DFT results

At the r2SCAN+rVV10 with HSE06 band edges level, Ag on Ba's site in BaAgAs [P63/mmc] shows an acceptor ionization energy (0/-) of 0.01 eV and a (0/-) level's depth below the conduction band minimum of 0.68 eV.
At the DD-RSH-CAM level, the Li<sub>Mg</sub> defect in Mg<sub>2</sub>SiO<sub>4</sub> [P-3m1] (3f site at (0.5, 0, 0.5)) (remark: further charges may be stable) shows an acceptor ionization energy (0/-) of 2.76 eV and a (0/-) level's depth below the conduction band minimum of 6.35 eV.
According to HSE06, N vacancy in C10H12CdN4O4 [P-1] (site 2i at 0.23 0.12 0.24) has a (+/0) level relative to the valence band maximum of 0.73 eV, a donor ionization energy (+/0) of 4.20 eV, an acceptor ionization energy (0/-) of 2.51 eV and a (0/-) level's depth below the conduction band minimum of 2.42 eV.
According to HSE06, the La<sub>Sr</sub> defect in SrZnSn(PO<sub>4</sub>)<sub>2</sub> [P-1] (remark: further charges may be stable) has a (+/-) level relative to the valence band maximum of 3.45 eV and a (+/-) level's depth below the conduction band minimum of 1.07 eV.
According to DD-RSH-CAM, the La<sub>Ta</sub> defect in B-Ta<sub>2</sub>O<sub>5</sub> has a (0/2-) level relative to the valence band maximum of 2.33 eV and a (0/2-) level's depth below the conduction band minimum of 3.37 eV.
At the DD-RSH-CAM level, the Zr<sub>Sc</sub> defect in 2H-CuScO<sub>2</sub> shows a (+/-) level relative to the valence band maximum of 3.46 eV and a (+/-) level's depth below the conduction band minimum of 1.22 eV.
At the r2SCAN with HSE06 band edges level, Nb on Si's site in ZnSiAsP [I212121] shows a (+/0) level relative to the valence band maximum of 0.63 eV, a donor ionization energy (+/0) of 1.19 eV, an acceptor ionization energy (0/-) of 1.38 eV and a (0/-) level's depth below the conduction band minimum of 0.44 eV.
At the HSE06 level, the Va<sub>F</sub> defect in LiTaF<sub>6</sub> [R-3] shows a (+/0) level relative to the valence band maximum of 6.77 eV and a donor ionization energy (+/0) of 1.84 eV.